| Crystal | Symmetry | Method | Remark | Enthalpy of formation [eV/atom] |
|---|---|---|---|---|
| rhombohedral CuMg3O4 | R-3m, no. 166 | SevenNet-0 (machine-learned potential) | - | -2.1 |
| hexagonal LaAg3Al2 | P6/mmm, no. 191 | DFT-r2SCAN | - | -0.3 |
| monoclinic CsY5S8 | C2/m, no. 12 | MS-B86bl | doubtful: it includes the strain energy of another functional's geometry | -2.1 |
| orthorhombic MoMn2AlB4 | Pmmm, no. 47 | MACE-MPA-0 (machine-learned potential) | - | -0.4 |
| rhombohedral BaCrS2O8 | R-3, no. 148 | DFT-r2SCAN | - | -2.0 |
| orthorhombic ordered Ta2Al0.5Ga0.5 | Cmmm, no. 65 | DFT-PBEsol | - | -0.1 |
| tetragonal LuMgSn2 | P4/nmm, no. 129 | r2SCAN+D3(BJ) | doubtful: it includes the strain energy of another functional's geometry | -0.5 |
| In2Ga4AsPSb4 | Cm | DFT-r2SCAN | - | -0.2 |